[r2SCAN + SOC] orthorhombic lead bismuth oxyiodide (Cmcm, no. 63): spin splitting of the valence band = 0.00 meV, valence-band spin-splitting coefficient α = 0.00 eV Å, conduction band spin-splitting energy = 0.00 meV, k-linear conduction-band spin-splitting coefficient = 0.00 eV Å